Computed values

| Formula | Symmetry | Case | Method | Remark | Result |
|---|---|---|---|---|---|
| Y2AsO | R-3m | - | r2SCAN meta-GGA | - | heat of formation -2.24 eV atom⁻¹ |
| rhombohedral thulium tantalum carbide (TmTaC2) | R-3m | - | r2SCAN meta-GGA | 4f moments left out | magnetic moment per atom 0.00 μB per atom |
| orthorhombic strontium dysprosium oxide (SrDy2O4) | Pnma | - | the Bethe-Salpeter equation (on r²SCAN's bands) | - | BSE binding energy of the lowest singlet exciton 0.508 eV; energy of the first non-dark singlet exciton relative to the lowest singlet 289 meV; singlet–triplet exchange splitting of the lowest exciton 32.4 meV |
| monoclinic nickel vanadium oxide (Ni2V2O7) | P2_1/c | - | r²SCAN+U | - | mean free path at which the normalized cumulative κ_ph reaches 0.5 at 300 K in r²SCAN+U BTE calculations 71.0 nm; relative weight of four-phonon processes in the scattering of heat-conducting phonons at 300 K (r2SCAN+U Boltzmann transport) 3.3 % |
| hexagonal yttrium zirconium boride (YZrB4) | P6/mmm | (10-13) facet | r2SCAN meta-GGA | - | workfunction 3.06 eV |
| rhombohedral CNNaO | R3m | - | GW (G₀W₀@r²SCAN) | - | computed band gap 8.28 eV |
| orthorhombic hafnium technetium boride (HfTcB2) | Pnma | - | linear response in PBEsol | - | electron-phonon interaction constant λ 0.40 |
| rhombohedral tin telluride (SnTe2) | R-3m | - | optB86b-vdW | - | magnetic moment per atom 0.00 μB per atom |
| tetragonal Sc2TiPt3 intermetallic | P4/mmm | - | revTPSS | - | computed band gap 0.00 eV |
| tetragonal palladium indium selenide (Pd5InSe) | P4/mmm | (001) facet | r²SCAN+rVV10 | - | workfunction 5.39 eV |
| monoclinic GeS3Si | P2_1/c | - | r²SCAN+rVV10 | - | density 2.82 g/cc; E_compound − E_competing phases 26 meV per atom; energy of cohesion 4.17 eV atom⁻¹ |
| rhombohedral titanium tantalum nitride (TiTaN2) | R-3m | double counting: following, bands: r2scan, kelvin: 600, wavelength: 633 | r²SCAN+DMFT at 600 K with no U on the anions | - | band gap in the paramagnetic state (DMFT optics) 0.0 eV; reflectance at a wavelength of 633 nm from dynamical mean-field theory 86 %; absorption coefficient at a wavelength of 633 nm from dynamical mean-field theory 86.1 per μm; optical spectral weight ratio SW_DMFT/SW_band (0.5 eV cutoff) 90 %; DMFT solar absorptance of a flat metal surface 15 %; light transmittance τ_v (10 nm film, DMFT) 42.8 % |
| zinc-blende ZnS | F-43m | - | derived from AMSET without the carriers' screening of phonons (r²SCAN's bands fitted to HSE06's, with spin-orbit coupling), and from the phonons' Boltzmann equation (r²SCAN+rVV10) | - | peak n-type ZT at 600 K with the lattice thermal conductivity scaled from 300 K 0.0136 |
| orthorhombic ScNiCu intermetallic | Cmcm | - | r2SCAN meta-GGA | - | density 6.38 g/cc; E_compound − E_competing phases 14 meV per atom; energy of cohesion 4.54 eV atom⁻¹; density of states at the Fermi level 0.67 per eV per atom |
| columbite-type CdO6V2 | - | - | derived from AMSET without the carriers' screening of phonons (r²SCAN's bands fitted to HSE06's, with spin-orbit coupling), and from the phonons' Boltzmann equation (r²SCAN) | - | peak n-type ZT at 900 K with the lattice thermal conductivity scaled from 300 K 0.0839 |
| orthorhombic mercury zirconium oxide (HgZr2O5) | Cmcm | - | HSE06 hybrid DFT | - | computed band gap 3.53 eV |
| orthorhombic copper germanide (Cu2Ge) | Pnma | - | r2SCAN meta-GGA | - | average volume per atom 13.2 Å3/atom |
| orthorhombic calcium oxide (CaO3) | Aea2 | - | r2SCAN meta-GGA | - | density 3.03 g/cc; E_compound − E_competing phases 89 meV per atom; energy of cohesion 4.19 eV atom⁻¹ |
| orthorhombic ClI3Te | Pmn2_1 | - | BSE on r²SCAN | - | linear dichroism in Cl K-edge XAS 0.71 Mb; BSE core-exciton binding energy of the first Cl K-edge peak 0.7 eV |
| tetragonal strontium vanadium oxide (SrV4O9) | P4/n | - | r2SCAN meta-GGA | without LO-TO splitting | highest-frequency Γ mode without LO–TO splitting 1038 cm⁻¹ |
| Mn3As | Cmcm | (010) surface | r2SCAN meta-GGA | - | surface formation energy 0.88 J/m2 |
| monoclinic holmium sulfide (Ho5S7) | C2/m | - | isotropic Eliashberg theory in r²SCAN | - | superconducting critical temperature T_c (isotropic Migdal–Eliashberg, r2SCAN) 0.0 K |
| orthorhombic La2Sn3Bi3 intermetallic | Pmmm | - | r²SCAN+rVV10 | - | computed band gap 0.00 eV |
| monoclinic As2Ba2Ge | P2_1/c | - | HSE06 hybrid DFT | - | computed band gap 0.92 eV |
| Cd2ZnTe3 | Imm2 | - | r²SCAN+rVV10 | - | magnetic moment per atom 0.00 μB per atom |
| monoclinic gallium vanadium oxide (Ga4V2O9) | C2/c | - | Slack's formula on r²SCAN+U's elastic constants | - | κ_L (Slack, 300 K) 5.06 W m-1 K-1 |
| monoclinic Au2STe | Cm | - | strained cells' levels (r²SCAN, without spin-orbit coupling) | - | electron DP constant 0.4 eV |
| AgGaTe2 | I-42d | - | HSE06 with spin-orbit coupling where it matters, at 300 K | - | m*_DOS,h (HSE06) 0.36 m₀ |
| spinel Al2CdO4 | Fd-3m | - | r²SCAN0 | - | computed E_g^dir 5.72 eV; density 5.31 g/cc; E_compound − E_competing phases 26 meV per atom |
| tetragonal scandium nickel phosphide (ScNi4P3) | P4/mmm | - | r2SCAN meta-GGA | - | heat of formation -0.83 eV atom⁻¹ |
| trigonal yttrium hafnium nitride (YHf2N3) | P-3m1 | (10-13) facet | r2SCAN meta-GGA | - | surface formation energy 1.78 J/m2 |
| tetragonal holmium rhodium germanide (HoRh2Ge2) | I4/mmm | (001) facet | r2SCAN meta-GGA | - | surface formation energy 1.27 J/m2 |